Calculated properties

r²SCAN predicts that an O atom (bonded to 3 In; to 4 In without the defect; 2.40 Å from the defect) at an O vacancy holding one H (charge +1; as H on metal; the missing O was bonded to 3 In and 1 Ga; nearest metals Ga at 1.9 Å, In at 2.2 Å, In at 2.4 Å, In at 2.6 Å and Zn at 3.3 Å) in a-InGaZnO4 at a low density of 5.53 g/cm³ (remark: not checked against measurements; a learned potential made the glass; includes a lasting rearrangement of the glass; without the cell's charged background, about 0.2 eV higher per unit of positive charge; with the core hole its sign may differ) has a ΔEB(O 1s, initial state) with respect to the pristine-film O average of -0.05 eV and an initial-state oxygen 1s core-electron binding energy minus that of the same atom without the defect of 0.11 eV.